Computed values

compound	symmetry	case	method	remark	result	measured
chalcopyrite BeSnP2	-	carriers: holes, per-atom: 0.05	PBEsol	-	superconducting transition temperature at a doping of 0.05 holes per atom 0.0 K; critical temperature for superconductivity in anisotropic theory under p-type doping of 0.05 holes per atom 0.0 K; λep (hole-doped, 0.05 h⁺/atom) 0.27; ω_log at 0.05 holes/atom 29.6 meV	-
LiTaSiO5	P21/c	(11-1) surface	r2SCAN	-	IP 6.26 eV	-
La4Sb3S	P2/c, monoclinic	-	r²SCAN+rVV10	-	shear modulus 36 GPa; Young's modulus E 90 GPa	-
Ca5Au3	I4/mcm, tetragonal	(001) slab	r²SCAN+rVV10	-	work function Φ 3.14 eV	-
lead(II) selenide (PbSe)	Cmcm, orthorhombic	-	HSE06 with spin-orbit coupling	-	calculated bandgap 0.88 eV	PbSe (halite, Fm-3m): band gap 0.27 eV
G-phase Ta6Co16Ge7	-	-	r²SCAN+DMFT at 600 K with a fixed double counting	with mostly assumed scattering	κe(600 K) from paramagnetic DMFT 8.1 W/(m·K)	-
Mg6ZnMnO8	P4/mmm	-	r²SCAN+U	-	cell volume per atom 9.6 Å^3/atom	-
Pr3RuCl3	Pnma, orthorhombic	-	r²SCAN+rVV10	-	volumetric mass density 5.89 g/cm3; energy relative to competing phases -44 meV per atom; Fermi-level density of states 0.38 per eV per atom	-
Sc2Mg2Ag	I4/mmm	-	PBEsol	-	electrical resistivity of a square nanowire 8 nm wide at room temperature 38.8 μΩ-cm	-
BaLaCuTe3	Pnma, orthorhombic	-	r2SCAN	-	magnetic moment 0.00 μ_B/atom	-
perovskite potassium magnesium hydride	-	-	r²SCAN with independent particles and HSE06's gap	-	Abbe's number 26.2; spread of the absorption onset energy E_onset between polarisations 0.00 eV; high-frequency dielectric constant ε∞ in the independent-particle approximation 3.14; maximum theoretical power conversion efficiency (PCE) of a solar absorber layer 500 nm thick 0.0 %; α(589 nm) 0.00 per μm	-
BaNiGe	Pnma, orthorhombic	-	phonons alone in PBEsol, at 300 K	-	electron mean free path λ (300 K) 3.2 nm	-
Ba8HgN4	R-3m, rhombohedral	-	r²SCAN+rVV10	-	ΔHf -0.61 eV atom⁻¹	-
ZnAlAsS	R3m, rhombohedral	-	G0W0 from r²SCAN (with r²SCAN's spin-orbit coupling added)	-	calculated smallest direct gap from G0W0 with spin-orbit coupling 2.62 eV; calculated energy difference between the lowest direct and fundamental quasiparticle gaps (G₀W₀ including spin–orbit coupling) 0.00 eV	-
Sr3TiO5	I4/mcm, tetragonal	gap: own, wavelength: 589, thickness: 500	r2SCAN	-	calculated absorption onset relative to the band gap 0.34 eV; calculated EP at the smallest direct gap 0.00 eV; n at 589 nm 2.027; birefringence at 589 nm 0.052	-
MgPd5	R32	-	r2SCAN	-	cell volume per atom 15.1 Å^3/atom	-